Computed values

| crystal | symmetry | system | theory | remark | result |
|---|---|---|---|---|---|
| wurtzite AlN | P63mc | B on Al's site next to C on N's site, charge +2, Cs symmetry, local vibrational mode: the 2nd highest of 2 | r2SCAN | - | proportion of the vibrational mode's kinetic energy localised on the boron of the defect 0.55; fraction of the mode's kinetic energy on an N atom 1.51 Å from the defect's B (larger fraction of 2 such atoms) 0.18; kinetic energy distribution (KED) fraction for the more weakly contributing of 2 N atoms located 1.51 Å from the defect B 0.16; angle of the mode eigenvector to the crystallographic c axis at the defect's boron atom 90 ° |
| HfO2 | Pca2_1, no. 29 | oxygen vacancy next to interstitial hydrogen, charge -1, at a 4-fold site of O, C1 symmetry, local vibrational mode: the 3rd highest of 3 | r2SCAN | - | proportion of the vibrational mode's kinetic energy localised on the hydrogen of the defect 0.96 |
| alpha-quartz GeO2 | P3121 | Al on Ge's site next to Si on Ge's site, charge -1, C1 symmetry, local vibrational mode: the 11th highest of 11, in a phonon gap | r2SCAN | may lie within the host's longitudinal optical band | mode kinetic energy fraction on O at 1.75 Å from the defect Al atom (3rd highest value among 3 such neighbors) 0.04; proportion of the vibrational mode's kinetic energy localised on the silicon of the defect 0.03; fraction of the mode's kinetic energy on a nearby Ge atom 0.03 |
| monoclinic ZrO2 | P21/c | N on O's site next to Si on Zr's site, charge +2, at a 3-fold site of O, C1 symmetry, local vibrational mode: the only one, mainly a stretch of O-N | r2SCAN | - | proportion of the vibrational mode's kinetic energy localised on the nitrogen of the defect 0.50; mode kinetic energy fraction on O at 1.37 Å from the defect's N 0.48 |
| wurtzite ZnO | - | substitutional sodium on the zinc site next to substitutional sulfur on the oxygen site, charge +1, C1 symmetry, local vibrational mode: the 3rd highest of 3 found about its light atoms, an asymmetric Zn-S-Na stretch, in a phonon gap | r2SCAN | - | proportion of the vibrational mode's kinetic energy localised on the sulfur of the defect 0.61; squared amplitude of the normalized mass-weighted eigenvector on a Zn atom 2.31 Å from the defect S 0.14; squared amplitude of the normalized mass-weighted eigenvector on a Na atom 2.71 Å from the defect S 0.09; squared amplitude of the normalized mass-weighted eigenvector on a Zn atom 2.29 Å from the defect S 0.03; mode kinetic energy fraction on O at 1.72 Å from the defect's S 0.02; angle of the mode eigenvector to the crystallographic c axis at the defect's sulfur atom 34 ° |
| wurtzite GaN | - | substitutional silicon on the gallium site next to the nitrogen self-interstitial, charge +1, Cs symmetry, local vibrational mode: the 8th highest of 11, in a phonon gap | r2SCAN | - | proportion of the vibrational mode's kinetic energy localised on the nitrogen of the defect 0.27; fraction of the mode's kinetic energy on one N atom 1.35 Å from the defect N atom 0.17; fraction of the mode's kinetic energy on an N atom 1.78 Å from the defect's Si (larger fraction of 2 such atoms) 0.15; kinetic energy distribution (KED) fraction for the more weakly contributing of 2 N atoms located 1.78 Å from the defect Si 0.12; proportion of the vibrational mode's kinetic energy localised on the silicon of the defect 0.08; squared amplitude of the normalized mass-weighted eigenvector on a Ga atom 1.93 Å from the defect N 0.05 |
| zinc-blende AlAs | F-43m | C on As's site next to Si on Al's site, charge 0, C3v symmetry, local vibrational mode: the 4th highest of 5 found about its light atoms, 2-fold degenerate, in a phonon gap | r2SCAN | further local modes may be missing | fraction of the mode's kinetic energy on a nearby As atom (smaller contribution of 2 such atoms) 0.03 |
| 2H-WSe2 | - | substitutional oxygen on the selenium site next to substitutional phosphorus on the selenium site, 2H polytype, at the measured lattice, charge 0, C1 symmetry, local vibrational mode: the 6th highest of 7, mainly a stretch of W-P | r2SCAN | - | proportion of the vibrational mode's kinetic energy localised on the phosphorus of the defect 0.87; squared amplitude of the normalized mass-weighted eigenvector on a W atom 2.42 Å from the defect P 0.10; angle of the mode eigenvector to the crystallographic c axis at the defect's phosphorus atom 70 ° |
| hexagonal La2O3 | P-3m1 | Si on La's site next to Si on La's site, charge 0, C1 but nearly Cs symmetry, local vibrational mode: the 6th highest of 6, mainly a stretch of O-Si | r2SCAN | - | mode kinetic energy fraction on O at 1.72 Å from the defect's Si 0.57; fraction of the mode's kinetic energy on the defect Si atom that is farther from its nearest O 0.36; mode kinetic energy fraction on O at 1.81 Å from the defect's Si 0.02; inclination of the vibrational motion to the crystallographic c direction for the defect silicon whose closest oxygen is farther away 52 ° |
| 3C-SiC | - | carbon on the silicon site next to substitutional oxygen on the carbon site, 3C polytype, charge +1, C3v symmetry, local vibrational mode: the highest of 2, mostly of atoms other than the defect's C and O, in a phonon gap | r2SCAN | - | weight in the mode's kinetic energy distribution (KED) of a single C at 1.57 Å from the defect C, highest of 3 such atoms 0.28; weight in the mode's kinetic energy distribution (KED) of a single C at 1.57 Å from the defect C, 2nd highest of 3 such atoms 0.14; weight in the mode's kinetic energy distribution (KED) of a single C at 1.57 Å from the defect C, 3rd highest of 3 such atoms 0.10; proportion of the vibrational mode's kinetic energy localised on the carbon of the defect 0.05; fraction of the mode's kinetic energy on a nearby C atom 0.02 |
| HfSiO4 | I41/amd | Si on Hf's site next to Si on Hf's site, charge +2, C1 symmetry, local vibrational mode: the 3rd highest of 4 found about its light atoms, in a phonon gap | r2SCAN | further local modes may be missing | mode kinetic energy fraction on O at 1.72 Å from the defect's Si 0.03; fraction of the mode's kinetic energy on a nearby Si atom (smaller contribution of 2 such atoms) 0.03; mode kinetic energy fraction on O at 1.64 Å from the defect's Si 0.03 |
| diamond-cubic Ge | Fd-3m, no. 227 | boron at a substitutional site next to phosphorus at a substitutional site, at the measured lattice, charge 0, C3v symmetry, local vibrational mode: the highest of 4, 2-fold degenerate | r2SCAN | - | proportion of the vibrational mode's kinetic energy localised on the boron of the defect 0.92; proportion of the vibrational mode's kinetic energy localised on the phosphorus of the defect 0.03 |
| zinc-blende InP | F-43m | N on P's site next to P on In's site, charge 0, C3v symmetry, local vibrational mode: the 4th highest of 7 found about its light atoms, mostly of atoms other than the defect's N and P, 2-fold degenerate, in a phonon gap | r2SCAN | further local modes may be missing | weight in the mode's kinetic energy distribution (KED) of a single P at 2.28 Å from the defect P, highest of 3 such atoms 0.18; weight in the mode's kinetic energy distribution (KED) of a single P at 2.28 Å from the defect P, 2nd highest of 3 such atoms 0.17; weight in the mode's kinetic energy distribution (KED) of a single P at 2.28 Å from the defect P, 3rd highest of 3 such atoms 0.15; fraction of the mode's kinetic energy on a nearby P atom 0.07; proportion of the vibrational mode's kinetic energy localised on the phosphorus of the defect 0.04 |
| ordered Hf0.5Zr0.5O2 | Pc, no. 7 | substitutional titanium on the hafnium site next to interstitial hydrogen, polar orthorhombic phase, Hf and Zr in alternate (001) planes, charge 0, C1 symmetry, local vibrational mode: the 3rd highest of 3, a bend or wag of H across its bond to O | r2SCAN | may lie within the host's longitudinal optical band | proportion of the vibrational mode's kinetic energy localised on the hydrogen of the defect 0.72; mode kinetic energy fraction on O at 0.97 Å from the defect's H 0.08 |
| zinc blende GaP | F-43m, no. 216 | substitutional silicon on the gallium site next to substitutional silicon on the gallium site, charge +1, C2v symmetry, local vibrational mode: the 6th highest of 6, mostly of atoms other than the defect's Si and Si, in a phonon gap | r2SCAN | - | squared amplitude of the normalized mass-weighted eigenvector on a P atom 2.28 Å from the defect Si, 4th largest of 4 such values 0.04; E_kin(atom)/E_kin(mode) for the other of the two Si atoms in the defect 0.03; kinetic energy distribution (KED) fraction for one of the two Si atoms in the defect 0.03 |
| MgO | Fm-3m | interstitial O, charge +1, C2h symmetry, local vibrational mode: the only one, mainly a stretch of O-O | r2SCAN | - | proportion of the vibrational mode's kinetic energy localised on the oxygen of the defect 0.49; fraction of the mode's kinetic energy on one O atom 1.36 Å from the defect O atom 0.49; tilt of the defect O atom's oscillation direction away from ⟨111⟩ 11 ° |